Computed values

## tetragonal bismuth oxytelluride (space group I4/mmm, no. 139)
HSE06 results
calculated smallest direct band-gap energy E<sub>g</sub>,dir: 1.66 eV

## Ca3Ag3SiP2 (space group P-62m)
anisotropic Eliashberg theory in r²SCAN results
r2SCAN superconducting critical temperature from the anisotropic Eliashberg equations with any spin–orbit coupling (SOC) correction applied: 0.0 K

## sillenite-type Bi<sub>12</sub>GaO<sub>20</sub>
r2SCAN results
net magnetization: 0.00 μB per atom

## orthorhombic Zr<sub>6</sub>MoZn<sub>5</sub> (space group Cmmm, no. 65)
r2SCAN results
V/N: 18.5 Å³ per atom

## trigonal NbVGeC (space group P-3m1, no. 164)
r2SCAN results
electrical resistivity due to phonon scattering at 300 K in the direction of highest conductivity (r²SCAN plus any spin-orbit coupling correction): 27.25 μΩ cm

## defect chalcopyrite HgGa2S4 (space group I-4)
r2SCAN results
electronic dielectric constant used for the polaron calculation: 6.06
zero-frequency permittivity ε(0) used in polaron modelling: 11.2
mean longitudinal optical phonon energy ħω_LO: 27 meV

## orthorhombic lithium magnesium orthophosphate (space group Pnma, no. 62)
r²SCAN+rVV10 results
G: 68 GPa
Young's modulus E: 166 GPa

## monoclinic Ga<sub>2</sub>Al<sub>4</sub>O<sub>9</sub> (space group C2/m, no. 12)
r²SCANh results
static ε<sub>r</sub>: 8.9

## (11-24)-oriented hexagonal YRh<sub>2</sub>Si surface (space group P6<sub>3</sub>/mmc, no. 194)
r2SCAN results
E<sub>surf</sub>: 1.78 J m⁻²

## triclinic Bi<sub>3</sub>In<sub>5</sub>S<sub>12</sub> (space group P-1, no. 2)
HSE06 results
net magnetization: 0.00 μB per atom

## orthorhombic CaRhBi<sub>2</sub> (space group Cmcm, no. 63)
r2SCAN results
V/N: 27.3 Å³ per atom

## CuIn5S8 (space group F-43m)
the study of doping limits (r²SCAN, against HSE06's band edges) results
p-type doping limit above the VBM: 0.56 eV
n-type doping limit below the conduction band minimum: -0.63 eV

## orthorhombic Rb<sub>2</sub>Sn<sub>3</sub>O<sub>7</sub> (space group Pnma, no. 62)
HSE06 results
calculated smallest direct band-gap energy E<sub>g</sub>,dir: 3.45 eV
calculated SOC-corrected band gap: 3.45 eV
mass density: 5.97 g/cm^3
energy relative to competing phases: -31 meV/atom

## monoclinic Mn<sub>5</sub>O<sub>8</sub> (space group C2/m, no. 12)
derived from displacements and Berry phases for the dielectric response (r²SCAN) results
ω<sub>min</sub> of the polar optical modes: 179 1/cm

## tetragonal Ca<sub>4</sub>Al<sub>6</sub>CrO<sub>16</sub> (space group I-4, no. 82)
r2SCAN results
mass density: 2.62 g/cm^3
energy relative to competing phases: 22 meV/atom
E<sub>coh</sub>: 6.05 eV atom⁻¹

## cubic Zr<sub>3</sub>Au<sub>2</sub>Al (space group Fd-3m, no. 227)
r2SCAN results
electrical resistivity at 300 K: 201.1 μΩ cm

## orthorhombic Tb<sub>2</sub>Co<sub>2</sub>Ge (space group Cmmm, no. 65)
r2SCAN results
mass density: 8.78 g/cm^3
energy relative to competing phases: 151 meV/atom
DOS at E<sub>F</sub>: 0.47 per eV per atom

## tetragonal BaLaSn (space group I4/mmm, no. 139)
PBEsol results
net magnetization: 0.00 μB per atom

## (130)-oriented orthorhombic Ta<sub>4</sub>SiC<sub>2</sub> surface (space group Cmcm, no. 63)
r2SCAN results
E<sub>vac</sub> − E<sub>F</sub>: 4.11 eV

## orthorhombic ZrNi<sub>2</sub>Zn<sub>3</sub> (space group Imm2, no. 44)
r2SCAN results
V/N: 13.8 Å³ per atom

## Th2Cu2Sn (space group P4/mbm), spin-orbit: if heavy
the Boltzmann equation for a metal (r²SCAN, scaled by Ziman's formula, with PBEsol's spin-orbit correction) results
ρ<sub>ph</sub>(77 K) from Ziman's formula (r2SCAN, with any SOC correction): 11.22 μΩ cm

## moncheite (platinum ditelluride)
Ziman's formula (on r²SCAN's electron-phonon coupling, with PBEsol's spin-orbit correction) results
temperature coefficient of the phonon-limited resistivity at 300 K (r2SCAN, with any spin-orbit correction): 0.349 % per K

## orthorhombic RbZnCl<sub>3</sub> (space group Cmc2<sub>1</sub>, no. 36)
r²SCAN+rVV10 results
net magnetization: 0.00 μB per atom

## HfNiP (space group Pnma)
r²SCAN, for the best-conducting or the mean polarisation results
remark: above a zero of ε1 at 0.79 eV that is too damped to count
lowest plasmon energy ħω_p (highest-conductivity or averaged polarization): 20.69 eV